Computed values

monoclinic Cl$_7$Na$_3$Te in Cm / HSE06 / computed smallest direct gap 3.85 eV / computed energy gap including spin-orbit interaction 3.38 eV / computed lowest direct bandgap including spin-orbit interaction 3.55 eV
NaAgC5O5·2H2O in Pbcm / HSE06 / computed smallest direct gap 2.56 eV / computed energy gap including spin-orbit interaction 2.50 eV
rhombohedral LiMn$_2$O$_6$Sb in R3 / HSE06 / computed smallest direct gap 2.04 eV / computed energy gap including spin-orbit interaction 1.89 eV
trigonal NaTb(SO$_4$)$_2$·H$_2$O in P3$_1$21 / HSE06 (remark: 4f levels left out) / computed smallest direct gap 7.87 eV